Co2B6O9F3(NO3) [P1] by r2SCAN+U+rVV10 => bulk modulus B0 60 GPa